| formula | symmetry | system | theory | result |
|---|---|---|---|---|
| Mg2SeTe | R3m | (11-20) surface, 6.6 Å film | HSE06 | E_vac − E_CBM 3.01 eV |
| Ba₂CuPd₄Sn₃ | P-4m2 | Sr_Ba, 1 of 8 replaced | PET-OMAD-S (machine-learned potential) | energy of substitution -0.11 eV |